TlScS2 (P6_3/mmc), electrons by HSE06 + SOC => thermopower at 600 K for a doping level of 1e+18 cm⁻³ -720 uV/K, thermopower at 600 K for a doping level of 1e+19 cm⁻³ -522 uV/K, thermopower at 600 K for a doping level of 1e+20 cm⁻³ -325 uV/K, thermopower at 600 K for a doping level of 1e+21 cm⁻³ -136 uV/K
Ba3WO6 (Fm-3m), Ba 3d core level, reference: barium, in space group 229 by DFT-r2SCAN => binding energy relative to the valence band maximum 778.59 eV, core-level shift -1.91 eV, initial-state contribution to the binding energy shift -3.75 eV, screening contribution to ΔE_B 1.84 eV
Ba2CoSbO6 (I4/mmm) by r²SCAN+U and HSE06 => frequency of the highest polar LO mode 723 cm^-1
La3BeSbS7 (P6_3) by DFT-r2SCAN => phonon free energy at 50 K 35 meV/atom, phonon free energy at 100 K 31 meV/atom, phonon free energy at 200 K 13 meV/atom, phonon free energy at 298 K -15 meV/atom, phonon free energy at 600 K -145 meV/atom, phonon free energy at 1000 K -376 meV/atom
Ru5PdAl6 (Immm) by DFT-r2SCAN => plasma energy ħω_p along a 5.5 eV, plasma energy ħω_p in the b direction 5.2 eV, Drude plasma energy ħω_p in the c direction 4.4 eV
CaNi2O3(O2) (Pmmn) by r²SCAN+U => V/N 12.8 Å3/atom
wurtzite-stannite Ag2HgSnS4, electrons by HSE06 + SOC => thermopower at room temperature for a doping level of 1e+18 cm⁻³ -245 uV/K, thermopower at room temperature for a doping level of 1e+19 cm⁻³ -89 uV/K, thermopower at room temperature for a doping level of 1e+20 cm⁻³ -25 uV/K
Sr2Al2SiO7 (P21), at 300 K by DFT-r2SCAN => phonon frequency at 50% of cumulative κ_lat (grain size 100 nm) 69 cm^-1, phonon frequency at 90% of cumulative κ_lat (grain size 100 nm) 351 cm^-1